compound  space group  case  theory  remark  isotropic part of the ²⁵Mg hyperfine tensor [MHz]  magnesium-25 anisotropic HFCC b defined by A∥ = a_iso + 2b [MHz]
4H-SiC  P63mc  magnesium-on-silicon substitution paired with a carbon vacancy defect, 4H polytype, charge -1, spin 1/2, on the hexagonal site of C and the quasi-cubic site of Si, about Cs symmetry, nucleus: Mg with 3 C at 2.09 to 2.12 Å, part of the defect, 3.0 Å from the atom with the most spin  hybrid DFT (HSE06)  the isotropic part lacks core polarization  1.58  -0.30
α-quartz SiO2  -  magnesium-on-silicon substitution paired with a nitrogen-on-oxygen substitution, charge +2, spin 1/2, about C1 symmetry, nucleus: Mg with 4 O at 1.82 to 2.14 Å, part of the defect, 2.88 Å from the atom with the most spin  DD-PBE0 on HSE06 geometries  the isotropic part lacks core polarization  -2.37  -0.29
MgO  Fm-3m  magnesium vacancy defect, charge +2, spin 2, about D4h symmetry, nucleus: Mg with 6 O at 2.07 to 2.14 Å, 2.14 Å from the atom with the most spin, mean of 8 alike  DD-PBE0 on HSE06 geometries  HSE06, which gave the structure, may spread the hole too far; the isotropic part lacks core polarization  0.66  -0.06
monoclinic HfO2  P21/c  Mg on Hf's site next to N on O's site, charge +2, spin 1/2, on the O site with 3 Hf at a mean 2.08 Å, about C1 symmetry, nucleus: Mg with 4 O at 1.93 to 2.02 Å and 1 N at 2.03 Å, part of the defect, 2.03 Å from the atom with the most spin  PBEsol on HSE06 geometries  the isotropic part lacks core polarization  -13.0  -1.50